[r2SCAN+U] monoclinic CrF6Li2 [No. 14]: bulk elastic modulus = 57 GPa
[r2SCAN meta-GGA] MgPt6Ge [P4/mmm]: bulk elastic modulus = 220 GPa
[r2SCAN meta-GGA] orthorhombic CuLaPtY [No. 38]: bulk elastic modulus = 78 GPa
[r2SCAN meta-GGA] rhombohedral Al4CoNi2 [No. 166]: bulk elastic modulus = 156 GPa